First-principles data

| Crystal | Symmetry | Method | Average volume per atom [Å^3/atom] |
|---|---|---|---|
| SnVS3Se | Ima2 | PBEsol | 21.7 |